Computed values

crystal & symmetry & theory & remark & bulk over shear modulus & longitudinal sound speed [km/s] & transverse sound speed [km/s] & mean sound speed [km/s] & Debye temperature [K] & minimum lattice thermal conductivity [W/(m K)] \\
\hline
Bi2InY & P4/mmm & r2SCAN+rVV10 & metallic, and in good metals electrons carry most of the heat & 2.44 & 2.97 & 1.53 & 1.71 & 167 & 0.36 \\